DFT-PBEsol run on WSeTe, sheet finished: lattice constant a = 3.383 Å, mean distance to the nearest neighbour = 2.594 Å, height between the outermost atoms = 3.492 Å, shortest distance from Se to its first shell of neighbours = 2.538 Å, longest distance from Se to its first shell of neighbours = 2.538 Å
optB86b-vdW run on In3AlN4 (Pm) finished: mean electron effective mass = 0.07 m_e
DFT-PBE run on MgAu (Pm-3m), cell parameters taken from LiAu (remark: doubtful) finished: mean Fermi velocity = 14.06 10⁵ m/s
PET-OMAD-S+D3(BJ) (machine-learned potential) run on HfTiBr5Cl3 (P1), -3% equibiaxial strain in (001) finished: volume = 25.9 Å³/atom
rev-vdW-DF2 run on α-TiCl3 (R-3) finished: largest spin moment on one atom = 0.834 μB
DFT-PBEsol run on Ga2Al2GeO8 (Cm), +1% axial strain in the [001] direction finished: volume = 10.5 Å³/atom
PBE+D3(BJ) run on Hf2Sn2Se3S5 (Cm), +4.5% shear strain between [010] and [100] finished: mean distance to the nearest neighbour = 2.569 Å, shortest distance from Se to its first shell of neighbours = 2.634 Å, longest distance from Se to its first shell of neighbours = 2.742 Å
DFT-r2SCAN run on cubic perovskite CsPbCl3 finished: theoretical smallest direct gap = 2.466 eV